First-principles data

La2Al2GeS8 [Cmc21] by r2SCAN meta-GGA → largest Pockels coefficient 1.50 pm/V, largest n3r 20.6 pm/V, largest n3r over the permittivity along the field 1.54 pm/V
RbVO2(SO4) [P212121] by r2SCAN meta-GGA → largest Pockels coefficient 0.52 pm/V, largest n3r 2.95 pm/V, largest n3r over the permittivity along the field 0.43 pm/V
RbSr(CO3)F [P-6m2] by r2SCAN meta-GGA → largest Pockels coefficient 3.26 pm/V, largest n3r 12.2 pm/V, largest n3r over the permittivity along the field 1.60 pm/V
epsilon-VO(PO4) [Cc] by r2SCAN meta-GGA → largest Pockels coefficient 10.6 pm/V, largest n3r 88.8 pm/V, largest n3r over the permittivity along the field 7.67 pm/V